{"formula": "(010)-oriented MgSc5Se6 surface", "sg": "C2/m, #12", "case": "d_slab = 11.5 Å", "xc": "GAM", "work function [eV]": 3.06}
{"formula": "Ag3TaSSe3", "sg": "R3m, #160", "case": "neutral vacancy on the sulfur sublattice, 32-atom supercell", "xc": "hybrid DFT (HSE06)", "theoretical largest spacing between adjacent energy levels near the Fermi level [eV]": 2.347, "theoretical energy gap between occupied and unoccupied states [eV]": 2.347}
{"formula": "Al5InAs6", "sg": "P31m, #157", "xc": "DFT (r2SCAN)", "electron effective mass m* [m₀]": 0.47}
{"formula": "LaPt3Al2", "sg": "Cmcm", "case": "neutral La vacancy, 24-atom cell, from the pure elements", "xc": "OFR2", "remark": "doubtful: it includes the strain energy of another functional's geometry", "E_form [eV]": 4.89}
{"formula": "Sr5Ca3Si4", "sg": "Pm", "case": "neutral Sr vacancy (site 1 of 5), 24-atom cell, from the pure elements", "xc": "MACE-MPA-0+D3(BJ) (machine-learned potential)", "E_form [eV]": 2.38}
{"formula": "Ta4Ru", "sg": "I4/m", "case": "(110) surface, 5.1 Å film", "xc": "DFT (PBEsol)", "density of electronic states g(E) within roughly 0.2 eV on either side of the Fermi level [states/eV per atom]": 1.669}
{"formula": "Hf4CuGaC2", "sg": "P-6m2", "case": "Li substituting for Cu, 1 in 4", "xc": "DFT (r2SCAN)", "unit-cell edge length a [angstrom]": 3.261, "length of lattice vector c [angstrom]": 13.83, "mean dopant-site bond length (CN = 6) [angstrom]": 2.883, "relative change in mean atomic volume [%]": 0.992}
{"formula": "(110)-oriented ε-dititanium nitride surface", "case": "d_slab = 3.5 Å", "xc": "PET-OMAD-S (machine-learned potential)", "surface energy σ [J/m^2]": 2.33}